With DFT (PBEsol), we obtain for BeCd2Te3 (space group P3m1) (-1.2% biaxial strain in the (0001) plane) (remark: doubtful) a mean electronic dielectric constant ε∞ of 8.532 and a directionally averaged long-wavelength refractive index of 2.921.

Calculations on KLi2VO4 (space group I-42m) with BLYP yield a mean electronic dielectric constant ε∞ of 3.135, a directionally averaged long-wavelength refractive index of 1.771 and a birefringence Δn (ne − no) of 0.041.

With DFT (r2SCAN), we obtain for Sr3CaZn2N3Cl3 (space group Cm) a mean electronic dielectric constant ε∞ of 4.665 and a directionally averaged long-wavelength refractive index of 2.160.

Calculations on ordered Ta0.5Nb0.5CoGe (space group P-4m2) with DFT (PBEsol) yield a mean electronic dielectric constant ε∞ of 21.22 and a directionally averaged long-wavelength refractive index of 4.606.

Calculations on GaBr2I (space group P6_3/mmc) with DFT (PBEsol) (remark: doubtful) yield a mean electronic dielectric constant ε∞ of 5.529 and a directionally averaged long-wavelength refractive index of 2.352.

With r2SCAN+D3(BJ), we obtain for Mg6SeTe5 (space group R3) a mean electronic dielectric constant ε∞ of 4.871, a directionally averaged long-wavelength refractive index of 2.207 and a birefringence Δn (ne − no) of 0.024.

Calculations on Ca2ThTeS3 (space group Amm2) with DFT (PBEsol) yield a mean electronic dielectric constant ε∞ of 6.328 and a directionally averaged long-wavelength refractive index of 2.516.

With DFT (PBEsol), we obtain for Mg4Te3S (space group Cm) a mean electronic dielectric constant ε∞ of 5.400 and a directionally averaged long-wavelength refractive index of 2.324.

With DFT (PBEsol), we obtain for K2RbIrH6 (space group Fm-3m) a mean electronic dielectric constant ε∞ of 3.470, a directionally averaged long-wavelength refractive index of 1.863 and a birefringence Δn (ne − no) of 0.000.

Calculations on Sr2Ca2Sb2S (space group I4/mmm) with DFT (PBEsol) (remark: doubtful) yield a mean electronic dielectric constant ε∞ of 9.782 and a directionally averaged long-wavelength refractive index of 3.128.

Calculations on Ga4SiO8 (space group C2/m) (+1.5% biaxial strain in the (001) plane) with r2SCAN+D4 yield a mean electronic dielectric constant ε∞ of 3.501 and a directionally averaged long-wavelength refractive index of 1.871.

With r2SCAN+D3(BJ)-ATM, we obtain for ordered Rb0.5K0.5AuS (space group Amm2) a mean electronic dielectric constant ε∞ of 4.234 and a directionally averaged long-wavelength refractive index of 2.058.

Calculations on BaCa3O4 (space group Pm-3m) with r2SCAN+D3(BJ)-ATM yield a mean electronic dielectric constant ε∞ of 3.661, a directionally averaged long-wavelength refractive index of 1.913 and a birefringence Δn (ne − no) of 0.000.

Calculations on AgVF6 (space group C2/m) (+2% uniaxial strain along [010], other dimensions held) with DFT (PBEsol) (remark: doubtful) yield a mean electronic dielectric constant ε∞ of 4.306 and a directionally averaged long-wavelength refractive index of 2.075.

With DFT (PBEsol), we obtain for half-Heusler HfIrSb (remark: doubtful) a mean electronic dielectric constant ε∞ of 15.78 and a directionally averaged long-wavelength refractive index of 3.973.

With DFT (r2SCAN), we obtain for NaAcPb2S4 (space group I4/mmm) (remark: doubtful) a mean electronic dielectric constant ε∞ of 8.911 and a directionally averaged long-wavelength refractive index of 2.985.

Calculations on ordered K0.5Rb1.5Se0.5Te0.5 (space group R3m) with DFT (PBEsol) yield a mean electronic dielectric constant ε∞ of 3.479, a directionally averaged long-wavelength refractive index of 1.865 and a birefringence Δn (ne − no) of -0.001.

Calculations on Na3NbSe4 (space group I-43m) with DFT (PBEsol) (remark: doubtful) yield a mean electronic dielectric constant ε∞ of 6.833 and a directionally averaged long-wavelength refractive index of 2.614.

Calculations on Cs6OS2 (space group P-3m1) with r2SCAN+D4 yield a mean electronic dielectric constant ε∞ of 3.856, a directionally averaged long-wavelength refractive index of 1.964 and a birefringence Δn (ne − no) of 0.012.

With DFT (PBEsol), we obtain for CdZn6Se7 (space group R3m) (remark: doubtful) a mean electronic dielectric constant ε∞ of 7.590 and a directionally averaged long-wavelength refractive index of 2.755.

With DFT (r2SCAN), we obtain for MgBe2Se3 (space group Cc) a mean electronic dielectric constant ε∞ of 5.153 and a directionally averaged long-wavelength refractive index of 2.270.

With DFT (r2SCAN), we obtain for In2AlGa3As6 (space group P1) (remark: doubtful) a mean electronic dielectric constant ε∞ of 11.32 and a directionally averaged long-wavelength refractive index of 3.364.

Calculations on FrAgS (space group Cmcm) with DFT (r2SCAN) yield a mean electronic dielectric constant ε∞ of 4.000 and a directionally averaged long-wavelength refractive index of 2.000.

With DFT (PBEsol), we obtain for ZnAlAsO (space group Pca2_1) (remark: doubtful) a mean electronic dielectric constant ε∞ of 9.302 and a directionally averaged long-wavelength refractive index of 3.050.